DFT results

At the r2SCAN level, hexagonal TiIrGe (P-62c, no. 190) shows an ε″ (interband, 0.5 eV) of 21, an ε″ (interband, 0.75 eV) of 29, an ε″ (interband, 1 eV) of 27, an ε″ (interband, 1.25 eV) of 23, an ε″ (interband, 1.5 eV) of 24 and an ε″ (interband, 2 eV) of 28. According to r2SCAN, cubic RuIn₄ (Im-3m, no. 229) has an ε″ (interband, 3 eV) of 14 and an ε″ (interband, 5 eV) of 6.4. At the r²SCAN+rVV10 level, tetragonal SrLa₂InN (P4/mmm, no. 123) shows an ε″ (interband, 3 eV) of 7.7 and an ε″ (interband, 5 eV) of 6.5. According to r2SCAN, TiMoB (Cmcm) has an ε″ (interband, 3 eV) of 19 and an ε″ (interband, 5 eV) of 15. According to r2SCAN, tetragonal Y₅Ir₄Cu (P4/mmm, no. 123) has an ε″ (interband, 0.5 eV) of 84, an ε″ (interband, 0.75 eV) of 63, an ε″ (interband, 1 eV) of 51, an ε″ (interband, 1.25 eV) of 33, an ε″ (interband, 1.5 eV) of 20 and an ε″ (interband, 2 eV) of 8.8. At the r2SCAN level, orthorhombic Y₃Cu₄Zn₂ (Amm2, no. 38) shows an ε″ (interband, 3 eV) of 9.9 and an ε″ (interband, 5 eV) of 5.4. At the r2SCAN level, monoclinic La₃Ga₄Si₄ (C2/m, no. 12) shows an ε″ (interband, 0.5 eV) of 77, an ε″ (interband, 0.75 eV) of 47, an ε″ (interband, 1 eV) of 33, an ε″ (interband, 1.25 eV) of 28, an ε″ (interband, 1.5 eV) of 25 and an ε″ (interband, 2 eV) of 19. According to r2SCAN, monoclinic Hf₂Zr₂Ni₂In₅ (P2/m, no. 10) has an ε″ (interband, 0.5 eV) of 56, an ε″ (interband, 0.75 eV) of 39, an ε″ (interband, 1 eV) of 31, an ε″ (interband, 1.25 eV) of 29, an ε″ (interband, 1.5 eV) of 27 and an ε″ (interband, 2 eV) of 21. According to r2SCAN, tetragonal Ti₄AlGe₆Si (I-4m2, no. 119) has an ε″ (interband, 3 eV) of 21 and an ε″ (interband, 5 eV) of 16. According to r2SCAN, NbSb2 (C2/m) has an ε″ (interband, 3 eV) of 21 and an ε″ (interband, 5 eV) of 15. According to r2SCAN, HfTa5Nb6 (Immm) has an ε″ (interband, 3 eV) of 17 and an ε″ (interband, 5 eV) of 20. At the r2SCAN level, tetragonal IrCuIn₄ (I4/mcm, no. 140) shows an ε″ (interband, 0.5 eV) of 99, an ε″ (interband, 0.75 eV) of 59, an ε″ (interband, 1 eV) of 34, an ε″ (interband, 1.25 eV) of 26, an ε″ (interband, 1.5 eV) of 18 and an ε″ (interband, 2 eV) of 13. At the r2SCAN level, Ca2Ga3Si (Pmm2) shows an ε″ (interband, 0.5 eV) of 9.6, an ε″ (interband, 0.75 eV) of 5.4, an ε″ (interband, 1 eV) of 6.9, an ε″ (interband, 1.25 eV) of 7.8, an ε″ (interband, 1.5 eV) of 5.2 and an ε″ (interband, 2 eV) of 17. At the r2SCAN level, hexagonal V₃S₄ (P6₃/m, no. 176) shows an ε″ (interband, 3 eV) of 7.5 and an ε″ (interband, 5 eV) of 7.2. According to r2SCAN, tetragonal Hf₅TaSi₄ (P4/m, no. 83) has an ε″ (interband, 3 eV) of 14 and an ε″ (interband, 5 eV) of 12. At the r2SCAN level, orthorhombic ScMgAgSn (Pmmm, no. 47) shows an ε″ (interband, 0.5 eV) of 37, an ε″ (interband, 0.75 eV) of 23, an ε″ (interband, 1 eV) of 19, an ε″ (interband, 1.25 eV) of 16, an ε″ (interband, 1.5 eV) of 17 and an ε″ (interband, 2 eV) of 18. At the r2SCAN level, tetragonal CaZn₄Ga₃ (P4/mmm, no. 123) shows an ε″ (interband, 0.5 eV) of 67, an ε″ (interband, 0.75 eV) of 41, an ε″ (interband, 1 eV) of 30, an ε″ (interband, 1.25 eV) of 24, an ε″ (interband, 1.5 eV) of 14 and an ε″ (interband, 2 eV) of 12. According to r2SCAN, hexagonal PdCu₃Ga₃ (P6₃/m, no. 176) has an ε″ (interband, 3 eV) of 15 and an ε″ (interband, 5 eV) of 7.7. At the r2SCAN level, tetragonal Co₃Ga (I4/mmm, no. 139) shows an ε″ (interband, 0.5 eV) of 38, an ε″ (interband, 0.75 eV) of 43, an ε″ (interband, 1 eV) of 29, an ε″ (interband, 1.25 eV) of 30, an ε″ (interband, 1.5 eV) of 23 and an ε″ (interband, 2 eV) of 16. According to r2SCAN, orthorhombic Nb₂Ga₃ (Fdd2, no. 43) has an ε″ (interband, 3 eV) of 17 and an ε″ (interband, 5 eV) of 14. At the r2SCAN level, Y2TaPd9 (P4/mmm) shows an ε″ (interband, 3 eV) of 23 and an ε″ (interband, 5 eV) of 8.7. At the r2SCAN level, orthorhombic La₂Pd₂Pt₆P (Amm2, no. 38) shows an ε″ (interband, 3 eV) of 13 and an ε″ (interband, 5 eV) of 7.2. According to r²SCAN+rVV10, orthorhombic La₄Te₂S₃ (Cmce, no. 64) has an ε″ (interband, 0.5 eV) of 37, an ε″ (interband, 0.75 eV) of 24, an ε″ (interband, 1 eV) of 10, an ε″ (interband, 1.25 eV) of 5.2, an ε″ (interband, 1.5 eV) of 3.3 and an ε″ (interband, 2 eV) of 1.9. At the r2SCAN level, tetragonal Fr₂EuF₄ (I4/mmm, no. 139) shows an ε″ (interband, 3 eV) of 0.32 and an ε″ (interband, 5 eV) of 0.04.